Computed values

Within DFT-r2SCAN, BaNi$_{5}$P$_{2}$ [#71] is found to have a mean atomic volume of 14.6 Å3/atom.